With PBEsol ΔSCF on r²SCAN geometries, we obtain for the N_O–S_O center in beta-Ga2O3 (space group C2/m, #12) (charge +3, on the O site with 3 Ga at 1.84 to 1.94 Å, atom: N with 1 S at 1.62 Å and 3 Ga at 1.95 to 2.26 Å, part of the defect) (remark: such values missed their lab check) a N 1s core-level shift with respect to N_O in the -1 charge state of 3.24 eV.